First-principles data

Within PBEsol on HSE06 geometries, the point defect Na_Al in AlN (charge 0, spin 1, about Cs symmetry, nucleus: Al with 4 N at 1.87 to 1.91 Å, 1.91 Å from the atom with the most spin, mean of 2 alike) is found to have a ²⁷Al C_Q of 5.14 MHz and a Voronoi spin population of the atom of 0.002 electrons.